compound	space group	case	method	remark	formation energy E_f [eV]
Zn6MgO7	R3m	neutral Zn monovacancy (V(Zn)) (site 1 of 6), 42-atom cell, from the pure elements	r²SCAN	-	6.05
Sc3As2Te	P63/mmc	neutral As vacancy, 48-atom cell, from the pure elements	TM	doubtful: it includes the strain energy of another functional's geometry	4.01